{"compound": "S5 Sc2 Sr2", "space_group": "#63", "method": "r2SCAN+rVV10", "D_calc [g/cm3]": 3.41, "energy above the convex hull of competing phases [meV atom⁻¹]": 74, "energy of cohesion [eV/atom]": 5.38}